Calculated properties

Task: estimate the DFT-r2SCAN result for Ni3IrSi4 (Pm).
Answer: density 7.93 g/cm³, energy above competing phases 11 meV/atom, cohesive energy 5.52 eV/atom and states at Fermi level 0.24 per eV per atom

Task: estimate the DFT-r2SCAN result for CaCu3Al2 (P6/mmm).
Answer: net magnetic moment 0.0 μB/atom